- α-cristobalite SiO2(101) surface with 4.9 single silanol groups per nm², band of the O-H stretch of weakly hydrogen-bonded OH bonded to Si (one mode per cell) at the reacting site before the step O-MoCl4* + N2H4 → O-MoCl3(NHNH2)* + HCl (earlier: MoCl5 binds at O-H and loses Cl as HCl), simulation cell of 1.6 nm²: rev-vdW-DF2 mean length of the stretching bonds 0.979 Å